First-principles data

Crystal & Symmetry & Method & Computed direct band gap [eV] \\
\hline
Ba3Fe2O5F2 & I4/mmm & r2SCAN & 1.84 \\
ZnPt(CN)4 & P42/mcm & HSE06 & 5.58 \\
RbSrAs & P4/nmm & HSE06 & 1.62 \\